Formula  Symmetry  Method  Result
GaRu2Ti3  P4/mmm, #123  HSE06  density of states within about 0.2 eV of the Fermi level 0.402 states/eV per atom
MgCrBr6  R-3  PBEsol+SOC  density of states within about 0.2 eV of the Fermi level 0.514 states/eV per atom; largest spin moment on one atom 2.488 μB; largest orbital moment on one atom, in size 0.010 μB
S6SnZr2  C2/m, #12  SevenNet-l3i5+D3(BJ) (machine-learned potential)  bulk modulus 41 GPa
Rb2BeO2  I4/mmm  r²SCAN  volume 20.9 Å³/atom